Calculations on Mn₂Pt₂Ni₇ (space group No. 12) with r2SCAN meta-GGA yield an energy of formation of -0.14 eV per atom.